Simulation summary

| formula | symmetry | case | method | ionization potential [eV] |
|---|---|---|---|---|
| Sr$_{2}$ZrTiO$_{6}$ (100) | I4/m, no. 87 | film 8.4 angstroms in thickness | B3LYP | 7.13 |
| hafnium orthosilicate (010) | Cmmm, no. 65 | film 9.8 angstroms in thickness | GGA-PBEsol | 6.85 |